With PBEsol, we obtain for VNbO4 in Cmmm, No. 65 a density of states within about 0.2 eV of the Fermi level of 0.564 states/eV per atom, a spin polarisation near the Fermi level of 82.73 % and a largest spin moment on one atom of 1.485 μB.

Calculations on ScTaC2 in P6_3/mmc, No. 194 (-0.5% (11-20) biaxial strain) with PBE yield a density of states within about 0.2 eV of the Fermi level of 0.151 states/eV per atom, an energy relative to the unstrained cell of 0.900 meV/atom and a mean in-plane stress, positive in tension of -2.368 GPa.

Calculations on VN in P6_3/mmc, No. 194 (-0.5% (0001) biaxial strain) with PBEsol yield a density of states within about 0.2 eV of the Fermi level of 0.369 states/eV per atom, a mean Fermi velocity of 2.808 10⁵ m/s, an energy relative to the unstrained cell of 1.007 meV/atom and a mean in-plane stress, positive in tension of -3.880 GPa.

Calculations on TiN in P6_3/mmc, No. 194 (under uniaxial strain of +1% in the [11-20] direction) with BLYP yield a density of states within about 0.2 eV of the Fermi level of 0.537 states/eV per atom.

With PBE, we obtain for ThCr2Si2-type LaCo2Si2 in I4/mmm, No. 139 a density of states within about 0.2 eV of the Fermi level of 0.771 states/eV per atom.

Calculations on HfS2 in P6_3/mmc, No. 194 with LDA (remark: doubtful) yield a density of states within about 0.2 eV of the Fermi level of 0.135 states/eV per atom.

With PBEsol, we obtain for In2GaAs2Sb in P3m1, No. 156 ([1-100], [0001] shear strain component = +5.4%) a density of states within about 0.2 eV of the Fermi level of 0.063 states/eV per atom, an energy relative to the unstrained cell of 5.703 meV/atom and a shear stress of 1.174 GPa.

With PBE, we obtain for Ni4GeSi3 in R3, No. 146 (-2.4% (0001) biaxial strain) a density of states within about 0.2 eV of the Fermi level of 0.409 states/eV per atom, an energy relative to the unstrained cell of 10.81 meV/atom and a mean in-plane stress, positive in tension of -6.036 GPa.

With PBEsol, we obtain for ZnTaSb2 in R3m, No. 160 a density of states within about 0.2 eV of the Fermi level of 0.795 states/eV per atom and a mean Fermi velocity of 2.146 10⁵ m/s.

With r²SCAN, we obtain for CSi3 in P3m1, No. 156 ([0001], [1-100] shear strain component = +5.4%) a density of states within about 0.2 eV of the Fermi level of 0.221 states/eV per atom and a mean Fermi velocity of 5.672 10⁵ m/s.

Calculations on BaSb2 in P2_1/m, No. 11 (-1.5% (001) biaxial strain) with r²SCAN yield a density of states within about 0.2 eV of the Fermi level of 0.080 states/eV per atom, an energy relative to the unstrained cell of 3.045 meV/atom and a mean in-plane stress, positive in tension of -0.901 GPa.

With PBE+D3(BJ), we obtain for β-LiAl a density of states within about 0.2 eV of the Fermi level of 0.164 states/eV per atom and a mean Fermi velocity of 5.532 10⁵ m/s.

With AM05, we obtain for TaNi3Cu3Ga in Pmmm, No. 47 a density of states within about 0.2 eV of the Fermi level of 0.930 states/eV per atom.

With PBE, we obtain for C15 TaV2 in Fd-3m, No. 227 (+1.5% strain along [001], no Poisson relaxation) (remark: doubtful: the average over energy may be far from the value at the Fermi level itself, and can even change the other way) a density of states within about 0.2 eV of the Fermi level of 1.381 states/eV per atom.

With r²SCAN, we obtain for SnGe3 in P3m1, No. 156 (+0.5% (11-20) biaxial strain) a density of states within about 0.2 eV of the Fermi level of 0.047 states/eV per atom, an energy relative to the unstrained cell of 0.429 meV/atom and a mean in-plane stress, positive in tension of 0.702 GPa.

With PBEsol, we obtain for HgSnNAs in R3m, No. 160 (using the CdSnNAs cell parameters) a density of states within about 0.2 eV of the Fermi level of 0.505 states/eV per atom and a mean Fermi velocity of 3.525 10⁵ m/s.

With AM05, we obtain for WSiC2 in P3m1, No. 156 a density of states within about 0.2 eV of the Fermi level of 0.387 states/eV per atom.

With r²SCAN, we obtain for InPbSi in P6_3/mmc, No. 194 (using the LiPbSi cell parameters) a density of states within about 0.2 eV of the Fermi level of 0.419 states/eV per atom.

With r2SCAN+rVV10, we obtain for CoAl2 in P-3m1, No. 164 (P = 4 GPa) a density of states within about 0.2 eV of the Fermi level of 0.441 states/eV per atom, a mean Fermi velocity of 5.596 10⁵ m/s, a spin polarisation near the Fermi level of -20.73 % and a largest spin moment on one atom of 0.945 μB.

With r²SCAN, we obtain for CoNiAu2Sn4 in P2/m, No. 10 ((100) biaxial strain, ε_∥ = +3%, ε_⊥ = 0) a density of states within about 0.2 eV of the Fermi level of 0.497 states/eV per atom, an energy relative to the unstrained cell of 24.27 meV/atom and a mean in-plane stress, positive in tension of 6.278 GPa.

Calculations on AuTlH4 in Cmmm, No. 65 with r2SCAN+rVV10 yield a density of states within about 0.2 eV of the Fermi level of 0.078 states/eV per atom.

With PBE, we obtain for FePtAs in P-62m, No. 189 (using the FePtP cell parameters) a density of states within about 0.2 eV of the Fermi level of 0.809 states/eV per atom, a spin polarisation near the Fermi level of -39.35 % and a largest spin moment on one atom of 2.448 μB.

Calculations on AcH2 in Fm-3m, No. 225 (-2.25% strain along [111], no Poisson relaxation) with r²SCAN yield a density of states within about 0.2 eV of the Fermi level of 0.285 states/eV per atom, a mean Fermi velocity of 6.010 10⁵ m/s, an energy relative to the unstrained cell of 3.429 meV/atom and a uniaxial stress, positive in tension of -2.851 GPa.

Calculations on TaSbSe5 in I4mm, No. 107 with PBEsol yield a density of states within about 0.2 eV of the Fermi level of 0.455 states/eV per atom.

With revPBE, we obtain for La2NiLiSb4 in P-4m2 (-2% biaxial strain in the (100) plane) a density of states within about 0.2 eV of the Fermi level of 0.402 states/eV per atom.

Calculations on Sn2CGe in Pmn2_1, No. 31 (P = 2 GPa) with LDA yield a density of states within about 0.2 eV of the Fermi level of 0.070 states/eV per atom.

Calculations on InGaNSb in P3m1 with PBEsol+D3(BJ) yield a density of states within about 0.2 eV of the Fermi level of 0.202 states/eV per atom.

Calculations on Sc2CoRuO6 in C2/m with PBE yield a density of states within about 0.2 eV of the Fermi level of 0.391 states/eV per atom, a spin polarisation near the Fermi level of -94.60 % and a largest spin moment on one atom of 1.300 μB.

Calculations on MoRuSi in F-43m, No. 216 (using the MoCoSi cell parameters) with r²SCAN yield a density of states within about 0.2 eV of the Fermi level of 0.141 states/eV per atom.

Calculations on MoN in F-43m with rSCAN yield a density of states within about 0.2 eV of the Fermi level of 1.070 states/eV per atom and a mean Fermi velocity of 3.702 10⁵ m/s.

With r²SCAN, we obtain for Sn2Si3CGe4 in R3m, No. 160 (P = 6 GPa) a density of states within about 0.2 eV of the Fermi level of 0.130 states/eV per atom.

Calculations on LiAu3 in I4/mmm, No. 139 (+2.25% (001) biaxial strain) with revTPSS yield a density of states within about 0.2 eV of the Fermi level of 0.271 states/eV per atom and a mean Fermi velocity of 10.18 10⁵ m/s.